Simulation summary

1. CH₃O adsorbed on the Mo (111) facet: rev-vdW-DF2 minimum adsorbate–surface O–Mo distance 2.10 angstrom, longest C–H bond in the adsorbed species 1.11 angstrom, C–O bond length in the adsorbate 1.42 angstrom